Computed values

Ca2Rh2SiGeN2 in #11, superlattice with a 2 + 2 repeat; HSE06 hybrid DFT; E_form: -0.97 eV per atom